Within r²SCAN, a film with its surfaces parallel to the (10-10) planes of InBiO2 (slab thickness of about 9 Å, indexed in the ordered cell, Bi atoms nearest the surface replaced with Sb) (remark: doubtful) is found to have a near-Fermi-level density of states (DOS, window half-width ≈ 0.2 eV) of 0.170 states/eV per atom. The (100) surface of Ti2Bi (I4/mmm) (10.2 Å film) was studied in HSE06, where its near-Fermi-level density of states (DOS, window half-width ≈ 0.2 eV) equals 0.874 states/eV per atom. ZrSnS2Te2 (Pm) was studied in HSE06+D3(BJ), where its near-Fermi-level density of states (DOS, window half-width ≈ 0.2 eV) equals 0.215 states/eV per atom. TaMn4Al3 (P4/mmm) was studied in r²SCAN, where its near-Fermi-level density of states (DOS, window half-width ≈ 0.2 eV) equals 0.499 states/eV per atom, its near-EF spin polarization equals -32.77 % and its highest spin magnetic moment among all atomic sites equals 3.465 Bohr magnetons. a (100)-oriented Sr2Ag2Ge surface (No. 15) (9.8 Å thick layer) was studied in LDA, where its near-Fermi-level density of states (DOS, window half-width ≈ 0.2 eV) equals 0.495 states/eV per atom. BaCa2Zn2Ga2 (No. 166) was studied in GGA-PBEsol, where its near-Fermi-level density of states (DOS, window half-width ≈ 0.2 eV) equals 0.483 states/eV per atom, its Hill shear modulus equals 21.84 GPa, its E_Hill equals 54.05 GPa, its C11 equals 81.68 GPa, its C12 equals 22.85 GPa and its C13 equals 23.09 GPa. Within HSE06, CeOsSi3 (I4mm) is found to have a near-Fermi-level density of states (DOS, window half-width ≈ 0.2 eV) of 0.330 states/eV per atom. Within PBEsol+D3(BJ), a (10-10)-oriented MgAu4Zn2Al surface (No. 166) (6.5 Å thick layer) is found to have a near-Fermi-level density of states (DOS, window half-width ≈ 0.2 eV) of 0.334 states/eV per atom.